Computed values

lithium rhenium nitride (Li5ReN4) (space group Pmmn, orthorhombic) | r2SCAN | density 4.26 g/cm3 | E_hull (compound itself excluded from the hull) -105 meV per atom | cohesion energy 4.23 eV per atom
body-centered cubic Ba(100) slab | r2SCAN | work function φ 2.30 eV; vs measured: Ba (Im-3m): work function 2.49 eV (polycrystal, averaged literature data)
orthorhombic SiSe2 | an optimally tuned hybrid (PBE-based) | tuned percentage of short-range HF exchange 36.8 % | ⟨r²⟩ − ⟨r⟩² of the Wannier function used for tuning 2.16 Å²
silver cadmium indium selenide (AgCd2InSe4) (space group I-42m, tetragonal) | r²SCAN+rVV10 | average volume per atom 28.0 Å³ per atom
barium oxide (Ba3O2) (space group I4_1md, tetragonal) | r²SCAN+rVV10 | rigidity modulus 7 GPa | Young's modulus of elasticity 19 GPa
A15 Nb3Rh(111) slab | r²SCAN+rVV10 | work function φ 3.87 eV
As7 Ca8 F8 Mg8 O32 Zr1 (space group C2, monoclinic) | r²SCANh (remark: the magnetic order is undecided) | largest atomic magnetic moment 0.46 Bohr magnetons | J_s 0.01 T
Sm2Pd5Cu5 (space group Pmmm), (100) surface | r2SCAN | surface energy σ 1.52 J/m²
sodium molybdenum nitride (NaMoN2) (space group Pbca, orthorhombic), (011) slab | r2SCAN | work function φ 2.69 eV
hafnium zirconium nitride (Hf3Zr2N4) (space group C2/m, monoclinic) | PBEsol | total magnetic moment per atom 0.00 μB/atom
ordered Rb0.25K0.75Li3SiO4(211) slab (space group I4/m, tetragonal) | r2SCAN (remark: may be polar) | surface energy σ 0.75 J/m²
La5IrPb2 intermetallic (space group Pbam, orthorhombic) | r²SCAN+rVV10 | E_form -0.78 eV per atom
Ge1 Ho1 Rh6 Si3 (space group P-6m2, hexagonal) | r2SCAN | compression modulus 215 GPa
zinc tantalum vanadium oxide (Zn2Ta2VO8) (space group C2/c, monoclinic) | r²SCAN+rVV10 | computed band-gap energy 0.99 eV
strontium copper hafnium selenide (Sr2Cu2HfSe5) (space group C2/m, monoclinic) | r²SCAN+rVV10 | density 6.34 g/cm3 | E_hull (compound itself excluded from the hull) 4 meV per atom | cohesion energy 4.70 eV per atom
calcium tin oxide (Ca2SnO4) (space group Pbam, orthorhombic) | an optimally tuned hybrid (PBE-based, with a spin-orbit correction) | computed difference between the minimum direct gap and the fundamental gap with the optimally tuned hybrid functional 0.08 eV
Ti2W intermetallic (space group C2/m, monoclinic) | r2SCAN | compression modulus 151 GPa
Ca16 O32 Pt1 Si7 (space group Cm, monoclinic) | r2SCAN | total magnetic moment per atom 0.04 μB/atom
lithium nickel vanadium oxide (LiNiVO4) (space group P4_322, tetragonal) | HSE06 | computed minimum direct band gap 4.25 eV | density 4.37 g/cm3 | E_hull (compound itself excluded from the hull) 5 meV per atom; vs measured: LiNiVO4 (spinel, Fd-3m): density 4.328 g/cm³ (X-ray density)
hafnium tin oxide (Hf3SnO8) (space group P1, triclinic) | PBE0 | bandgap calculated with the PBE0 hybrid functional 6.10 eV
ScAl2B6 (space group Pbam) | r2SCAN | compression modulus 195 GPa
aluminum telluride (Al2Te3) (space group Cc, monoclinic) | r²SCAN+rVV10 | average volume per atom 31.8 Å³ per atom
Mo7 O56 P16 Ru1 (space group P-1, triclinic) | r²SCAN+U | rigidity modulus 48 GPa | Young's modulus of elasticity 115 GPa
Gd5Bi3 intermetallic (space group P6_3/mcm, hexagonal) | r²SCAN+rVV10 | total magnetic moment per atom 0.00 μB/atom
vanadium germanide (VGe2) (space group P6_222, hexagonal) | r2SCAN | average volume per atom 14.5 Å³ per atom
erbium tantalum oxide (ErTa7O19) (space group P-6c2, hexagonal) | r2SCAN | compression modulus 202 GPa
tantalum copper nitride (Ta3Cu2N) (space group P4_132, cubic) | r2SCAN | equilibrium crystal shape (ECS) elongation 1 | flatness of the Wulff polyhedron 1 | weighted surface energy of the Wulff shape 2.62 J/m² | formation energy E_f of 5 nm NPs -0.215 eV per atom | ECS sphericity 0.98
Be15SnTe8S8 (space group C2), carriers: holes | HSE06 | m_h* in the lightest direction (HSE06) 1.41 mₑ | HSE06 hole effective mass along the heaviest direction 2.98 mₑ | assured hole density-of-states effective mass (HSE06) 2.13 mₑ | HSE06 hole complexity factor 1.2 | assured p-type complexity factor at the HSE06 level 1.2 | smallest HSE06-calculated vertical energy distance from the hole band to the next band near the VB edge 1.20 eV
Zr4NiZn intermetallic (space group I422, tetragonal), (211) slab, spin polarization neglected | r2SCAN | surface energy σ 1.68 J/m²
copper niobium sulfide (CuNb2S4) (space group P3m1, trigonal) | r²SCAN+rVV10 | largest atomic magnetic moment 0.08 Bohr magnetons | J_s 0.01 T | Fermi-level spin polarization magnitude 14 %
strontium zinc nitride (SrZn2N2) (space group P-3m1, trigonal), neutral Zn-site vacancy, zinc-rich environment | r2SCAN | formation energy E_f 2.33 eV
palladium telluride (PdTe2) (space group P-3m1, trigonal), (0001) slab | RPBE (remark: on (0001), next to Te) | dissociative adsorption barrier of gas-phase O2 (RPBE) 0.70 eV | E_TS for O2 dissociation in RPBE 0.70 eV | dissociative chemisorption energy of O2 with fragments on neighbouring sites at the RPBE level -0.32 eV